DFT results

crystal  space group  case  method  remark  result
RuSi  Pm-3m  dissolved Mn, rich limits set by the pure elements or spontaneous vacancies, ignoring other compounds  r2SCAN  this method missed its lab check; this route is in doubt  equilibrium activation energy Q for diffusion via Ru vacancies in the Ru-rich limit, measured from its lowest-energy site 4.93 eV; activation energy for Ru-vacancy-mediated diffusion at equilibrium under Si-rich conditions, referenced to the most stable site 4.64 eV
Ru2Al3  I4/mmm  dissolved Ti, rich limits set by the pure elements or spontaneous vacancies, ignoring other compounds  RPBE on r2SCAN geometries  the same calculation in r2SCAN missed its lab check; this route is in doubt  equilibrium activation energy Q for diffusion via Ru vacancies in the Ru-rich limit, measured from its lowest-energy site 7.63 eV; activation energy for Al-vacancy-mediated diffusion at equilibrium under Ru-rich conditions, referenced to the most stable site 2.63 eV; activation energy for Ru-vacancy-mediated diffusion at equilibrium under Al-rich conditions, referenced to the most stable site 3.49 eV; equilibrium activation energy Q for diffusion via Al vacancies in the Al-rich limit, measured from its lowest-energy site 4.09 eV